Computed values

| crystal | symmetry | functional | result |
|---|---|---|---|
| triclinic C13H8Cl4N2 | P-1, #2 | r2SCAN+rVV10 | m*_DOS (electrons) 4.5 m₀; electron effective density of states (Nc) at 300 K 2.4e+20 per cm³; energy separation to the next conduction band 0.08 eV; hole effective mass 4.1 m₀; valence band DOS mass 4.6 m₀; valence band effective density of states N_v at 300 K 2.5e+20 per cm³ |
| rhombohedral Al1 B6 O18 Sr6 Y1 | R-3, #148 | DFT-r2SCAN | m*_DOS (electrons) 0.53 m₀; electron effective density of states (Nc) at 300 K 9.6e+18 per cm³; energy separation to the next conduction band 0.43 eV; hole effective mass 18 m₀; valence band DOS mass 20 m₀; valence band effective density of states N_v at 300 K 2.2e+21 per cm³ |
| Pb2CeFeO6 | R3 | r2SCAN+U | m*_DOS (electrons) 4.6 m₀; electron effective density of states (Nc) at 300 K 2.4e+20 per cm³; energy distance to the next-lowest conduction band with the same spin orientation 1.18 eV; hole effective mass 4.9 m₀; valence band DOS mass 11 m₀; valence band effective density of states N_v at 300 K 9.4e+20 per cm³ |
| monoclinic Cd1 Li2 Se4 U1 | P2/m, #10 | DFT-r2SCAN | m*_DOS (electrons) 3.7 m₀; electron effective density of states (Nc) at 300 K 1.8e+20 per cm³; energy distance to the next-lowest conduction band with the same spin orientation 0.19 eV; energy distance to the bottom of the conduction band of opposite spin 0.88 eV; hole effective mass 1.6 m₀; valence band DOS mass 3.1 m₀ |
| monoclinic Ac2 Bi1 H3 | C2/m, #12 | DFT-r2SCAN | m*_DOS (electrons) 0.78 m₀; electron effective density of states (Nc) at 300 K 1.7e+19 per cm³; energy separation to the next conduction band 0.83 eV; hole effective mass 0.75 m₀; valence band DOS mass 1.2 m₀; valence band effective density of states N_v at 300 K 3.3e+19 per cm³ |
| Ba2LaAlS5 | Cmc21 | r2SCAN+rVV10 | m*_DOS (electrons) 0.62 m₀; electron effective density of states (Nc) at 300 K 1.2e+19 per cm³; energy separation to the next conduction band 0.19 eV; hole effective mass 1.3 m₀; valence band DOS mass 2.2 m₀; valence band effective density of states N_v at 300 K 8.4e+19 per cm³ |
| monoclinic B4 Cu1 Li2 O10 Pb2 | C2/c, #15 | DFT-r2SCAN | m*_DOS (electrons) 20 m₀; electron effective density of states (Nc) at 300 K 2.2e+21 per cm³; energy distance to the next-lowest conduction band with the same spin orientation 1.14 eV; hole effective mass 36 m₀; valence band DOS mass 15 m₀; valence band effective density of states N_v at 300 K 1.4e+21 per cm³ |
| orthorhombic Br4 Cd1 Cs2 | Pnma, #62 | r2SCAN+rVV10 | m*_DOS (electrons) 0.43 m₀; electron effective density of states (Nc) at 300 K 7e+18 per cm³; energy separation to the next conduction band 0.48 eV; hole effective mass 1.4 m₀; valence band DOS mass 3.0 m₀; valence band effective density of states N_v at 300 K 1.3e+20 per cm³ |
| monoclinic SrNi2(AsO4)2·2H2O | C2/m, #12 | r2SCAN+U | m*_DOS (electrons) 0.43 m₀; electron effective density of states (Nc) at 300 K 7.2e+18 per cm³; energy distance to the next-lowest conduction band with the same spin orientation 0.27 eV; hole effective mass 4.7 m₀; valence band DOS mass 3.8 m₀; valence band effective density of states N_v at 300 K 1.8e+20 per cm³ |
| ZnFe2F6 | P42/mnm | r2SCAN+U | m*_DOS (electrons) 0.50 m₀; electron effective density of states (Nc) at 300 K 8.9e+18 per cm³; energy distance to the next-lowest conduction band with the same spin orientation 0.99 eV; hole effective mass 19 m₀; valence band DOS mass 14 m₀; valence band effective density of states N_v at 300 K 1.3e+21 per cm³ |
| cubic Ca6 F1 Ge2 N1 | Fm-3m, #225 | DFT-r2SCAN | m*_DOS (electrons) 0.36 m₀; electron effective density of states (Nc) at 300 K 5.4e+18 per cm³; energy separation to the next conduction band 0.00 eV; hole effective mass 0.13 m₀; valence band DOS mass 0.49 m₀; valence band effective density of states N_v at 300 K 8.5e+18 per cm³ |
| rhombohedral O8 Se2 Sr1 Zn1 | R-3, #148 | DFT-r2SCAN | m*_DOS (electrons) 0.47 m₀; electron effective density of states (Nc) at 300 K 8.2e+18 per cm³; energy separation to the next conduction band 1.45 eV; hole effective mass 5.7 m₀; valence band DOS mass 21 m₀; valence band effective density of states N_v at 300 K 2.4e+21 per cm³ |
| triclinic C16H15N3O | P-1, #2 | r2SCAN+rVV10 | m*_DOS (electrons) 5.7 m₀; electron effective density of states (Nc) at 300 K 3.4e+20 per cm³; energy separation to the next conduction band 0.09 eV; hole effective mass 24 m₀; valence band DOS mass 11 m₀; valence band effective density of states N_v at 300 K 8.7e+20 per cm³ |
| LiBaSF | P4/nmm | DFT-r2SCAN | m*_DOS (electrons) 0.79 m₀; electron effective density of states (Nc) at 300 K 1.8e+19 per cm³; energy separation to the next conduction band 0.02 eV; hole effective mass 1.7 m₀; valence band DOS mass 5.3 m₀; valence band effective density of states N_v at 300 K 3.1e+20 per cm³ |
| monoclinic Fe2 Na4 O5 | P2_1/c, #14 | r2SCAN+U | m*_DOS (electrons) 0.73 m₀; electron effective density of states (Nc) at 300 K 1.6e+19 per cm³; energy distance to the next-lowest conduction band with the same spin orientation 0.25 eV; hole effective mass 4.8 m₀; valence band DOS mass 4.5 m₀; valence band effective density of states N_v at 300 K 2.4e+20 per cm³ |
| tetragonal Cd1 O8 Sr1 Tc2 | I-4, #82 | DFT-r2SCAN | m*_DOS (electrons) 0.83 m₀; electron effective density of states (Nc) at 300 K 1.9e+19 per cm³; energy distance to the next-lowest conduction band with the same spin orientation 0.27 eV; energy distance to the bottom of the conduction band of opposite spin 0.28 eV; hole effective mass 7.0 m₀; valence band DOS mass 13 m₀ |